{"compound": "the aqueous oxidation of the Si-Si bond of SiH2(OH)-SiH2BH3⁻ (a cluster model of boron-doped silicon) by H2O2", "system": "3 further explicit waters, etchant at 1 mol/L, multistep oxidation", "method": "ωB97M-V/SMD//B3LYP-D4", "remark": "this method missed its lab check", "gas-phase electronic part of the Gibbs energy barrier at 25 °C [kJ/mol]": 30.3, "continuum solvation part of the Gibbs energy barrier at 25 °C [kJ/mol]": 36.4, "zero-point part of the Gibbs energy barrier at 25 °C [kJ/mol]": 3.1, "thermal enthalpy part of the Gibbs energy barrier at 25 °C [kJ/mol]": -2.8, "entropic (-TΔS) part of the Gibbs energy barrier at 25 °C [kJ/mol]": 57.4}
{"compound": "tetragonal (P42/nmc) ZrO2 with Y on 6.25% of the cation sites and compensating vacancies on 1.56% of the O sites", "system": "clamped to the polar phase's (111) plane at +2% biaxial strain, in its own lowest orientation, one quasi-random Zr30Y2O63 cell", "method": "r2SCAN+rVV10", "remark": "the tetragonal cell is distorted, and is tetragonal only on average", "volume per cation site [Å³]": 34.50, "mean in-plane stress (positive if tensile) [GPa]": 3.5}
{"compound": "SiCl4 adsorbed on the Si-terminated Mo3Si(110) surface", "method": "rev-vdW-DF2", "longest Cl-Si bond length within the adsorbate [Å]": 2.05}
{"compound": "reaction Ta((CH3)3CNH)(NH)* + H* → Ta(NH)* + (CH3)3CNH2* on N-terminated ε-TaN(10-11)", "method": "harmonic transition-state theory on optB88-vdW//rev-vdW-DF2", "remark": "the same calculation in rev-vdW-DF2 missed its lab check on barriers; the saddle is only one stage's, and another may be higher; DFT didn't follow the whole path", "log10 of the forward rate constant in s⁻¹ (200 °C, per site at unit coverages)": -18.2, "log10 of the forward rate constant in s⁻¹ (300 °C, per site at unit coverages)": -12.5, "log10 of the forward rate constant in s⁻¹ (400 °C, per site at unit coverages)": -8.6, "log10 of the backward rate constant in s⁻¹ (300 °C, per site at unit coverages)": -1.7}
{"compound": "MgO", "space_group": "Fm-3m", "system": "As substituting for O", "method": "hybrid DFT (HSE06)", "distance from the As atom to its nearest neighbour, O (charge +5) [Å]": 1.74, "displacement of the As atom from the lattice site (charge +5) [Å]": 1.41, "distance from the As atom to its nearest neighbour, O (charge +4) [Å]": 1.77, "displacement of the As atom from the lattice site (charge +4) [Å]": 1.50, "distance from the As atom to its nearest neighbour, O (charge +3) [Å]": 1.83, "displacement of the As atom from the lattice site (charge +3) [Å]": 1.43}
{"compound": "Ni(iPr-amd) adsorbed on Ni-terminated δ-Ni2Si(100) (axes b < a < c)", "system": "iPr-amd: N,N'-diisopropylacetamidinate", "method": "rev-vdW-DF2", "remark": "this method missed its lab check", "formation energy (against Ni(s), CH4(g), NH3(g) and H2(g)) [eV]": 4.98}
{"compound": "the reaction CH3NHCH* → CH3NHC* + H* on Al/Co-terminated CoAl(110)", "method": "r2SCAN+rVV10//rev-vdW-DF2", "remark": "the same calculation in rev-vdW-DF2 missed its lab check; the saddle is mainly another motion than the bond's breaking; the slab's lower magnetic state isn't used", "activation barrier from the adsorbed reactant [eV]": 0.37}
{"compound": "amorphous mixed oxide of indium, gallium and zinc in the atomic proportions 4:2:3", "system": "Zn atom (bonded to 4 O at 1.92 to 2.06 Å), no defects, quench #3", "method": "DFT (r2SCAN)", "remark": "such values missed their lab check; a learned potential made the glass", "quadrupole coupling C_Q of ⁶⁷Zn [MHz]": 19.2, "field-gradient asymmetry η": 0.61}
{"compound": "tetragonal (P42/nmc) Hf0.5Zr0.5O2 with Mg on 3.12% of the cation sites and compensating vacancies on 1.56% of the O sites", "system": "clamped to the polar phase's (111) plane at +1% biaxial strain, in its own lowest orientation, one quasi-random Zr16Hf15MgO63 cell", "method": "HSE06 on r2SCAN+rVV10 geometries", "remark": "not checked against measurements; the tetragonal cell is distorted, and is tetragonal only on average", "highest filled level relative to the polar Pca21 film's (aligned at the anions) [eV]": -0.11, "lowest empty level relative to the polar Pca21 film's (aligned at the anions) [eV]": 0.41}
{"compound": "the gas-phase dissociative electron attachment e⁻ + NHBr2 → NBr2⁻ (as loosely held pieces) + H", "method": "ωB97M-V//ωB97X-D3(BJ)", "remark": "not checked against measurements", "thermochemical threshold energy at 0 K [eV]": 1.22}
{"compound": "inward migration of atomic nitrogen at the (110) surface of tungsten", "system": "θ_N = 5.3 nm⁻² (3 atoms/cell), least-bound atom, IS: lowest subsurface minimum at depth ≤ 2.15 Å, FS: lowest minimum at depth 2.15–4.3 Å, rest of the adlayer still adsorbed", "method": "rev-vdW-DF2 + harmonic transition-state theory", "remark": "not checked against measurements", "log10 of the rate constant in s⁻¹ (200 °C)": -9.7, "log10 of the rate constant in s⁻¹ (300 °C)": -5.7, "log10 of the rate constant in s⁻¹ (400 °C)": -3.0}
{"compound": "amorphous In-Ga-Zn oxide (In:Ga:Zn = 3:1:2)", "system": "random atom, defect-free", "method": "LAK ΔSCF on r2SCAN geometries", "remark": "not checked against measurements; a learned potential made the glass", "core-level In 3d binding-energy shift (relative to its element's mean in the defect-free film, mean over 14 sites) [eV]": -0.01, "core-level In 3d binding-energy shift (relative to its element's mean in the defect-free film, lowest of 14 sites) [eV]": -0.32, "core-level In 3d binding-energy shift (relative to its element's mean in the defect-free film, highest of 14 sites) [eV]": 0.31, "scatter (1σ) of the core-level In 3d binding-energy shift (over 14 sites) [eV]": 0.22, "core-level In 3d binding-energy shift (relative to its element's mean in the defect-free film, mean over the 10 sites where it's bonded to 5 O) [eV]": 0.03, "core-level In 3d binding-energy shift (relative to its element's mean in the defect-free film, mean over the 4 sites where it's bonded to 6 O) [eV]": -0.11}
{"compound": "β-Si3N4(0001) terminated with 6.0 NH2/nm² and 6.0 NH/nm²", "system": "etch step (*N)2(*NH)SiF + H2O(g) → (*N)2SiF(OH)···*NH2 (H2O adding across the Si-N back bond (to *NH)), surface area of 1.50 nm² per cell", "method": "r2SCAN+rVV10", "length of the new Si-O bond in the product [Å]": 1.73, "length of the new N-H bond in the product [Å]": 1.02}
{"compound": "bare CoSi2(111), ending in a Si-Co-Si trilayer", "system": "N atom (bonded to 2 C and Si, and to Si of the surface; one of 2 alike) of intact adsorbed SiH(NMe2)3, coverage 0.91 per nm²", "method": "r2SCAN on r2SCAN+rVV10 geometries", "remark": "at best metastable, as a reacted form is lower; the hole is probably overscreened in this small cell", "Bader charge of N (with the core hole, counting its charge) [e]": -1.38, "adsorbate's gain of Bader electrons with the core hole (which overstates the charge transfer)": 0.41}
{"compound": "the gas-phase dissociative ionization e⁻ + AsH2(OiPr) → AsH(OiPr) + H⁺ + 2 e⁻", "method": "B2GP-PLYP-D3(BJ)//ωB97X-D3(BJ)", "remark": "not checked against measurements", "thermochemical threshold energy at 0 K [eV]": 16.42}
{"compound": "initially bare (-111)-oriented monoclinic HfO2 with 1.5 × 10¹⁴ S atoms/cm² incorporated in place of O", "system": "surface area of 1.31 nm² per cell", "method": "r2SCAN+rVV10", "number of broken back bonds in the cell": 0.0}